Calculations on Be on Ga's site next to a vacancy of N in wurtzite GaN (space group P63mc) (charge +2, Cs symmetry, local vibrational mode: the 2nd highest of 5) with PBEsol at r2SCAN's lattice yield a mode frequency (harmonic) of 786 cm^-1.
Calculations on a freestanding 4.94 nm thick membrane with (110) surface orientation, made of W (space group Im-3m) (22 atomic layers thick, [1-1-1] transport direction, T = 300 K) with r2SCAN (remark: not checked against measurements) yield a Sharvin conductance per unit width of 55.4 G₀/nm, an area-normalized ballistic conductance of 0.870 ×10¹⁵ S/m², an area-normalized ballistic conductance relative to bulk of 1.04 and an electrical conductivity normalized to the bulk value for the same constant relaxation time of 0.944.
Calculations on S on Si's site next to Se on Si's site in diamond cubic Si (space group Fd-3m) (in its lowest form at each charge) with DD-r2SCAN yield a relaxation volume of the defect with charge +2, electron chemical potential at the VBM of 6.3 Å3, a relaxation volume of the defect with charge +2, electron chemical potential at the CBM of 0.8 Å3, a change in formation energy per unit tensile biaxial strain in the (001) plane for charge state +2 with the Fermi level at the valence band maximum of -49 meV/%, a strain derivative of the defect formation energy for uniaxial stress along [110] (tensile strain positive), charge state +2, EF at the VBM, minimum over defect orientations of -87 meV/% and a max ∂E_form/∂ε for [110] uniaxial stress, tension positive, maximum taken over orientations, charge state q = +2, εF = VBM of 41 meV/%.
With r2SCAN+rVV10, we obtain for the band of the bend of OH bonded to Si (mixed with the Si-O stretch of OH bonded to Si; motion of the slab's own bonds; the lower in wavenumber of 2 such; 2 modes per cell) at the reacting site before the step O-HfCl3* + glycol → O-HfCl2(OCH2CH2OH)* + HCl (earlier: HfCl4 binds at O-H and loses Cl as HCl) on hydroxylated α-cristobalite SiO2(101) (single silanols, 4.9 OH/nm²) (slab model with a cell area of 1.6 nm²) (remark: such values missed their lab check in r2SCAN+rVV10; less sure, as it couples to atoms that were held) a min. harmonic freq. in the band of 858 cm^-1, a harmonic vibrational frequency of the band's highest mode of 870 cm^-1, a harmonic IR band position for out-of-plane polarization of 869 cm^-1 and a harmonic wavenumber ν̃ probed by an in-plane electric field of 859 cm^-1.
With CCSD(T)//ωB97X-D3(BJ), we obtain for the gas-phase dissociative electron attachment e⁻ + C2F5CH=CH2 → CH2CHCF2 + CF3⁻ (parent molecule: 3,3,4,4,4-pentafluoro-1-butene) (remark: not checked against measurements) an Eth (thermochemical, 0 K) of 1.92 eV.
Calculations on the complex formed by a Zn atom occupying a Sn lattice site and a Ta atom occupying a Sn lattice site in rutile SnO2 (charge 0, spin 1/2, about Cs symmetry, nucleus: Sn with 6 O at 2.00 to 2.17 Å, 2.17 Å from the atom with the most spin) with HSE06 (remark: the isotropic part lacks core polarization) yield an isotropic component of the tin-119 hyperfine tensor of 116 MHz and an axial component b of the tin-119 hyperfine tensor (A∥ = A_iso + 2b) of 6.25 MHz.
Calculations on the complex formed by a Hf vacancy and a P atom occupying a Si lattice site in zircon-type HfSiO4 (energetically preferred configuration in each charge state) with DD-r2SCAN (remark: its two charges lie on unlike sites or axes; not checked against measurements) yield a transition level ε(1-/3-) measured from the VBM of 2.54 eV, a linear pressure coefficient of ε(-1/-3) − E_VBM of 14 meV/GPa and a linear pressure coefficient of E_CBM − ε(-1/-3) of 10 meV/GPa.
Calculations on the reaction B-O + H2 → B-H + H-O of one molecule with one B-O bond in BSG oxide with a 4:15 B-to-Si atomic ratio (simulation cell Si30B8O72) (one representative bond, r = 1.36 Å, attacked atom B (neighbors O ×3), leaving atom O (neighbors B ×1, Si ×1, bond angle 125°)) with PBE0-D3(BJ) on r2SCAN+rVV10 geometries (remark: the glass is a bond-switching model; the attacked bond doesn't fully break) yield a calculated Eg(Γ) at the transition state of 7.85 eV and a calculated Γ-point band gap of the product supercell of 7.35 eV.
Calculations on a C atom (bonded to 3 H and C; one of 2 alike) of intact adsorbed acetylacetone (enol) on pristine In0.5Ga0.5As(110) (adsorbate coverage of 0.69 per nm²) with HSE06 ΔSCF on r2SCAN+rVV10 geometries (remark: not checked against measurements; the alloy is an ordered stand-in; less sure, as electrons probably drifted into a level that the hole pulls down) yield a C 1s BE shift relative to the free Hacac molecule (C bonded to 3 H and C), 2-atom average of -0.66 eV.
Calculations on one N2 molecule in amorphous-phase Ta3N5 (lowest-energy interstitial site of one cell, centre 2.44 Å from the nearest pristine host atom, shortest contact with the host N···Ta 2.23 Å) with r2SCAN on r2SCAN+rVV10 geometries (remark: not checked against measurements; a learned potential made the glass; bonds of the glass change; for the intact gas, which may also react with the glass) yield a binding energy of the dissolved species in the host (free gas as zero, negative if bound) of 2.08 eV.
With HSE06-D3(BJ)//r2SCAN+rVV10, we obtain for the reaction PH2* + H* → PH* + H2(g) (elimination from an adsorbed fragment; the group's H leaves with the other site's H) at two bonded surface atoms (Ge-PH2 and Ge-H) on otherwise hydrogen-terminated Si(110) surface (computational cell spanning 1.25 nm^2) (remark: not checked against measurements; the path's product lies well above the lowest) an energy of reaction including desorption of the gaseous product of 2.16 eV, a reaction energy excluding product desorption of 2.10 eV and a ΔE_des (gaseous product) of 0.06 eV.
With HSE06 on r2SCAN geometries, we obtain for an O atom (bonded to 4 Zn; 2.00 Å from the defect) at interstitial H (charge -1; as a hydroxyl; nearest metals Zn at 2.2 Å, In at 2.5 Å, Zn at 2.5 Å, Zn at 2.6 Å and Zn at 2.7 Å) in amorphous In-Zn oxide (In:Zn = 1:2) (remark: such values missed their lab check; a learned potential made the glass; it may ionize in a larger cell; metals trap two of the electrons, and in HSE06 such forms are almost never as stable as charge +1; includes a lasting rearrangement of the glass) a ¹⁷O C_Q of -3.17 MHz.
Calculations on gaseous VO2F (name: fluorodioxovanadium) with binary-encounter-Bethe (BEB) theory on G0W0 levels//ωB97X-D3(BJ) (remark: not checked against measurements) yield a total EI cross section (15 eV) of 0.366 Å², a total EI cross section (20 eV) of 1.81 Å², a total EI cross section (30 eV) of 4.01 Å², a total EI cross section (50 eV) of 6.26 Å², a total EI cross section (70 eV) of 7.17 Å² and a total EI cross section (100 eV) of 7.53 Å².
Calculations on substitutional hydrogen on an oxygen site, H_O, in amorphous indium gallium tin oxide (In:Ga:Sn = 4:1:1) (average over sites) with DD-PBE0 (remark: a learned potential made the glass; not checked against measurements) yield a ΔE per H for filling the vacancy from H2(g), q = 0 (empty) → +1 (filled), EF = E_CBM (negative = favorable) of -0.25 eV and a ΔE per H for filling the vacancy from H2(g), q = +2 (empty) → +1 (filled), EF = E_CBM (negative = favorable) of -0.50 eV.
Calculations on a bilayer of PtSSe (S-Pt-Se from the bottom) on ZrS2 in AbC AcB stacking (anion positions in capital letters, lowest plane first, strained to remove the lattice mismatch) with rev-vdW-DF2 (remark: not checked against measurements; sensitive to the choice of valence shells) yield a vertical separation between the closest atomic planes of neighboring layers of 2.907 Å.
With PBEsol, we obtain for Hf-doped Σ9 (221)[1-10] symmetric tilt grain boundary in bcc Mo (one solute per 0.89 nm² of boundary area) (remark: the same calculation in r2SCAN missed its lab check) a solute binding energy at the most stable site relative to a substitutional site in bulk Mo, negative if bound of -1.14 eV.